First-principles data

AgCuAl2Te4 in I-42m by r²SCAN+rVV10 → second-order elastic constant C11 73.1 GPa, second-order elastic constant C12 48.0 GPa, second-order elastic constant C13 45.4 GPa, second-order elastic constant C33 72.7 GPa, second-order elastic constant C44 27.6 GPa, second-order elastic constant C66 30.1 GPa
TlRhF4 in C2/c by r2SCAN → cell volume per atom 14.8 Å³/atom
MnBr2Cl2 in C2/c by r²SCAN+U+rVV10 → nearest-neighbour Mn–Cl distance 2.27 Å, nearest-neighbour Mn–Br distance 2.46 Å
PuMg2Bi2 in P-3m1 by HSE06 → calculated Eg (one spin channel) 1.19 eV
C18H32Cl2N2O4 in P-1 by r²SCAN+rVV10 shifted to the HSE06 gap → calculated energy difference ΔE (absorption onset minus band gap) 0.75 eV, absorption threshold for vertical transitions at α = 10 μm⁻¹ 3.48 eV, direct-transition absorption coefficient α(589 nm) 0.00 per μm, theoretical maximum power conversion efficiency of a 0.5 μm thick solar cell from direct absorption 1.4 %
Rb2CdNp3S8 in Cm by r²SCAN+rVV10 → centroid of the occupied Np 5f PDOS (E_VBM = 0) -0.79 eV, number of 3p electrons per sulfur atom in filled states 4.6, centroid of the occupied S 3p PDOS (E_VBM = 0) -2.04 eV
BiNbO4 (bismuth niobate) in C2/c by r2SCAN → hole eff. mass (5° from c) 0.55 mₑ, hole effective mass at 5 degrees from the direction perpendicular to the bc plane 0.74 mₑ, hole effective mass along b 5.0 mₑ
Ag2GeF6 in P21/c by r2SCAN → cell volume per atom 14.2 Å³/atom
TaWIr6 in P4/mmm by r2SCAN → electric field gradient (EFG) Vzz at tantalum nuclei -0.91 ×10²¹ V/m², quadrupole asymmetry parameter for tantalum 0.00, modulus of the tantalum nuclear quadrupole coupling e²Qq/h 69.5 MHz, max. NQR freq. (Ta) 14.9 MHz, electric field gradient (EFG) Vzz at tungsten nuclei 0.67 ×10²¹ V/m², quadrupole asymmetry parameter for tungsten 0.00
LaMgAuIn in F-43m by r2SCAN → reflectivity at 450 nm 49 %, reflectivity at 550 nm 59 %, reflectivity at 633 nm 67 %, reflectivity at 650 nm 68 %
Y2Pt4Ge3Sb in P-4m2 by r2SCAN → calculated band gap with SOC 0.00 eV
HfCoB3 in Cmcm by r2SCAN → DOS at the Fermi level 0.14 per eV per atom
Fr5HF4 in I4/m by r²SCAN+rVV10 → cell volume per atom 28.9 Å³/atom
Sc2Te3 (scandium(III) telluride) in C2/c by r²SCAN+rVV10 → energy spacing of the two uppermost valence bands 0.01 eV
GaI2Cl in P-1 by r²SCAN with spin–orbit coupling → valence-band spin splitting 0.00 meV, linear-in-k valence-band spin-splitting parameter 0.00 eV Å, energy separation of the spin-split conduction bands 0.00 meV, spin-splitting coefficient α for conduction electrons 0.00 eV Å
FrCoTiOF5 in Imma by r²SCAN+U → E above hull 17 meV per atom, crystal density 5.16 g/cm^3, E_form (SOC) -3.065 eV per atom
CaBi2TeO8 in Cmmm by r2SCAN → ρλ along the worst axis 211 ×10⁻¹⁶ Ω m²
Mg4TaRh5 in P4/mmm by r2SCAN → average QTAIM atomic volume of Mg 5.2 Å³, average QTAIM atomic volume of Ta 12.8 Å³, average QTAIM atomic volume of Rh 23.5 Å³
Cm(OH)2Cl in P21/m by r2SCAN → ⟨V_Bader⟩(Cm) 16.9 Å³, average QTAIM atomic volume of O 13.1 Å³, average QTAIM atomic volume of H 2.5 Å³, average QTAIM atomic volume of Cl 27.0 Å³
W2Ru5GaB2 in P4/mbm by r2SCAN → real permittivity ε′ at 633 nm 10, absorptive part ε2 of the complex permittivity for 633 nm light 28
Tl2In2SnCl6 in C2/m by r²SCAN+rVV10 → electron effective mass at 17° from the a axis 0.38 mₑ, me* along b 0.50 mₑ, electron m* at 17° relative to the a–b plane normal 0.55 mₑ
Sr2AgSb in Amm2 by r²SCAN+rVV10 → wavelength of the reflectance dip 520 nm, dip reflectance 31 %
Sr2Ag3RuO6 in C2/m by HSE06 → calculated energy gap 1.96 eV
Ti6GeBi2 in P-62m by r2SCAN → K0 113 GPa
Ca7TiN6 in Ibam by r2SCAN → energy spacing of the two uppermost valence bands 0.06 eV
Zr2Cu4GaAl in P-3m1 by r2SCAN → mean Bader charge on zirconium atoms 1.57 e, mean Bader charge on copper atoms -1.04 e, mean Bader charge on gallium atoms -0.22 e, mean Bader charge on aluminum atoms 1.22 e
PtSi2 in Cmce by r2SCAN → nearest-neighbour spacing d(Si–Si) 2.40 Å, nearest-neighbour Pt–Si distance 2.46 Å
Na2CuSiS4 in I-4 by HSE06 → calculated energy gap 1.49 eV
La6IrP2Se3 in C2/m by r²SCAN+rVV10 → shear modulus G 38.5 GPa, tensile modulus 98.5 GPa, Poisson's ratio ν 0.28, crystal density 6.59 g/cm^3, B 74.2 GPa, universal anisotropic index 0.63
SrLaIr2Ge4 in Amm2 by r2SCAN → number of 4s electrons per germanium atom in filled states 1.4, EF-referenced center of mass of the occupied Ge 4s partial DOS -8.89 eV, number of 4p electrons per germanium atom in filled states 2.8, EF-referenced center of mass of the occupied Ge 4p partial DOS -3.20 eV
Cs3Y2PaS6 in C2/m by r²SCAN+rVV10 → Y-4d N(EF) per eV per Y atom 0.87, Pa-6d N(EF) per eV per Pa atom 0.63, Pa-5f N(EF) per eV per Pa atom 1.76, S-3p N(EF) per eV per S atom 0.052
Mg3Rh4Zn in R-3m by r2SCAN → DOS at the Fermi level 0.47 per eV per atom